DFT results

Nb3Pt3Ge2Si (P-62m) by PET-OMat-S (machine-learned potential) (remark: without LO-TO splitting) → highest zone-center phonon 322 cm⁻¹
AlTeS (P21/c) by DFT-PBEsol → reflectance at 589 nm 82.53 %, refractive index at 589 nm 0.434, extinction coefficient at 589 nm 2.807, refractive index at 193 nm 2.098, extinction coefficient at 193 nm 2.527
Ti2CrIr2CuGa2 (P-4m2), ordered, space group P-4m2, 100% unlike pairs by DFT (r2SCAN) → volume 14.0 Å³ per atom
Fe4Pt3Ni (Pmmm) by DFT (r2SCAN) → formation energy -0.29 eV per atom
Ni5GaP (P4/mmm) by hybrid DFT (HSE06) → volume 11.2 Å³ per atom
rhombohedral Ni3C by rSCAN (remark: doubtful: it includes the strain energy of another functional's geometry) → formation energy 0.04 eV per atom; vs lab value: Ni3C (hexagonal, R-3c): formation enthalpy 36 kJ/mol (298 K)
FePbGe (Ima2), keeping the FeSnPb lattice by DFT (r2SCAN) → magnetic moment 0.86 μB per atom
CoPSe (P21/c), at 12 GPa by hybrid DFT (HSE06) → lattice constant a 5.608 Å, lattice constant b 5.428 Å, lattice constant c 5.567 Å, density 6.849 g/cm³, mean distance to the nearest neighbour 2.204 Å, shortest distance from P to its first shell of neighbours 2.172 Å; vs lab value: CoPSe (pyrite type, high-pressure modification, Pa-3): density 6.29 g/cm³ (298 K, X-ray density)
Sc2AsSb (P4/mmm) by MACE-MPA-0 (machine-learned potential) → shear modulus (Hill average) 45.56 GPa, Young's modulus (Hill average) 112.8 GPa, energy relative to the P63/mmc structure 63.79 meV/atom, Poisson's ratio (Hill average) 0.238, longitudinal speed of sound in a polycrystal 5.088 km/s, transverse speed of sound in a polycrystal 2.984 km/s
V3Se (I-42m) by PBEsol+DMFT → largest lasting moment of a d shell in the paramagnet 0.340 μB, largest instantaneous moment of a d shell 1.956 μB, mass enhancement of the quasiparticles 1.407
MnFe2Al3 (Cmmm), keeping the MnFe2Ga3 lattice by DFT (r2SCAN) → density of states within about 0.2 eV of the Fermi level 0.515 states/eV per atom, spin polarisation near the Fermi level -29.66 %, largest spin moment on one atom 2.836 μB
anatase TiO2 (I41/amd), (001)-plane biaxial strain: -1% by DFT-PBEsol → lowest optical phonon at the zone centre (negative if imaginary) 154.7 cm⁻¹, mean electronic relative permittivity 6.672, long-wavelength refractive index (mean over directions) 2.583, birefringence (extraordinary less ordinary index) -0.121; vs lab value: unstrained TiO2 (anatase, I41/amd): electronic permittivity 6.25 (at 600 nm), refractive index 2.6 (at 589 nm, single value), size of the birefringence 0.073 (at 589 nm, uniaxial negative)